Simulation summary

formula  space group  case  theory  coherence fraction κ_C/κ_L at 300 K (MLIP, BTE) [%]  relative contribution of four-phonon processes to the scattering of heat-carrying modes at 300 K, from the Boltzmann transport equation with a machine-learned potential [%]  phonon MFP at 50% of cumulative κ_L at 300 K from the Boltzmann transport equation with an MLIP [nm]  MLIP lattice thermal conductivity in the a direction at 300 K from the phonon BTE [W m⁻¹ K⁻¹]  κ_lat along the b axis at 300 K from the phonon Boltzmann equation with a machine-learned potential [W m⁻¹ K⁻¹]  lattice contribution to the c-axis thermal conductivity at 300 K from Boltzmann transport theory with a machine learning potential (MLP) [W m⁻¹ K⁻¹]
CaTe3O8  C2/c  temperature: 300  Boltzmann equation in PET-MAD, on a structure that the potential relaxed and DFT didn't  9.33  4.0  29.3  3.84  2.68  4.85